Relaxed structures from a DFT study of the reaction Si2H6* → SiH3SiH2* + H* on Si-terminated Mo3Si(110) precovered with 3.7 N(CH3)2 per nm²

They can include metastable forms and reference structures, such as a clean host or a free molecule. Learned potentials proposed many of the starting structures, and made any amorphous part.

A slab (C10H30Mo48N5Si24), relaxed in rev-vdW-DF2 with the first 32 atoms held:
117
Lattice="11.9807 0 0 -3.9936 11.2955 0 0 0 22.5" pbc="T T F"
Si 5.99 0 6
Si 9.984 1.412 6
Si 1.997 2.824 6
Si 5.99 4.236 6
Si -1.997 5.648 6
Si 1.997 7.06 6
Si 5.99 8.472 6
Si -1.997 9.884 6
Mo 0.499 0.706 6.865
Mo 3.494 0.706 6.865
Mo -0.499 3.53 6.865
Mo 8.486 3.53 6.865
Mo 4.493 6.354 6.865
Mo 7.488 6.354 6.865
Mo 0.499 9.178 6.865
Mo 3.494 9.178 6.865
Mo 7.987 0.706 7.729
Mo 5.99 2.118 7.729
Mo 3.994 3.53 7.729
Mo 1.997 4.942 7.729
Mo 0 6.354 7.729
Mo -1.997 7.766 7.729
Mo 7.987 9.178 7.729
Mo 5.99 10.589 7.729
Mo 1.498 2.118 8.594
Mo 10.483 2.118 8.594
Mo 6.489 4.942 8.594
Mo 9.485 4.942 8.594
Mo 2.496 7.766 8.594
Mo 5.491 7.766 8.594
Mo -1.498 10.589 8.594
Mo 1.498 10.589 8.594
Si 3.984 1.409 9.442
Si 7.993 2.835 9.439
Si -0.013 4.225 9.434
Si 3.99 5.655 9.45
Si 7.981 7.043 9.437
Si 0.011 8.489 9.434
Si 3.994 9.874 9.442
Si -3.985 11.294 9.451
Mo 9.444 0.652 10.322
Mo 6.53 0.767 10.315
Mo 5.45 3.478 10.32
Mo 2.525 3.594 10.336
Mo 1.431 6.278 10.308
Mo -1.436 6.446 10.311
Mo -2.549 9.089 10.309
Mo 6.54 9.231 10.337
Mo 9.996 3.529 11.138
Mo 7.98 4.95 11.148
Mo 1.991 9.183 11.148
Mo 0.005 10.583 11.147
Mo 1.988 0.713 11.158
Mo -0.004 2.116 11.157
Mo 5.994 6.354 11.161
Mo 4.001 7.759 11.152
Mo 4.463 2.069 12.006
Mo 7.526 2.174 12.005
Mo 3.532 4.971 12.046
Mo 4.455 10.552 12.011
Mo 0.471 4.879 12.074
Mo 8.438 7.708 12.082
Mo -0.45 7.83 12.11
Mo 7.503 10.633 12.053
Si -1.944 5.707 12.657
Si 1.961 6.993 12.678
Si -2.046 9.813 12.674
Si 6.036 0.075 12.849
Si 9.96 1.381 12.836
Si 5.989 4.191 12.839
Si 5.984 8.5 12.843
Si 2.035 2.821 12.854
H 4.713 6.434 14.445
H 1.318 0.539 14.466
N 9.969 1.822 14.545
H -0.517 3.296 14.454
H 7.933 5.598 14.48
N 1.754 10.958 14.543
N 1.915 2.55 14.6
N 6.374 4.188 14.564
N 5.751 8.262 14.576
H 3.978 0.781 14.672
H 3.434 9.706 14.667
H 9.869 3.921 14.919
H 4.841 2.813 14.977
C 10.555 3.058 15.025
H 1.89 8.898 15.047
H 8.642 0.281 15.063
H 2.639 4.471 15.075
C 4.847 7.276 15.14
H 6.97 9.902 15.082
H -0.22 10.348 15.051
C 1.416 1.335 15.217
C 7.357 5.027 15.22
C 2.455 9.853 15.152
C 0.471 11.216 15.154
H 3.846 7.697 15.356
C 9.068 1.195 15.496
C 5.601 3.404 15.508
C 2.161 3.609 15.565
C 6.372 9.119 15.572
H 0.426 1.481 15.684
H 8.223 1.857 15.766
H 8.055 4.413 15.819
H 6.88 5.741 15.915
H 2.108 0.992 16.009
H 1.222 3.962 16.034
H 6.247 2.707 16.075
H 10.818 2.966 16.094
H 5.248 6.887 16.091
H 4.583 0.136 16.233
H 5.088 4.059 16.239
H 7.04 8.535 16.235
H 5.612 9.61 16.209
H 2.615 10.036 16.232
H 9.607 0.933 16.427
H 2.822 3.249 16.374
